GeH4 in Cmcm by PBEsol => unit cell dimension a 3.871 angstrom, b 9.812 angstrom, c lattice constant 4.175 angstrom, ρ_calc 3.211 g/cc, mean nearest-neighbor separation 1.069 angstrom
TaWSi2C4 in P3m1 by r²SCAN => unit cell dimension a 3.168 angstrom, c lattice constant 10.98 angstrom, ρ_calc 8.158 g/cc, mean nearest-neighbor separation 1.946 angstrom, shortest bond length from Ta to its first coordination sphere 2.048 angstrom, longest Ta–X distance (X = first-shell neighbor) 2.160 angstrom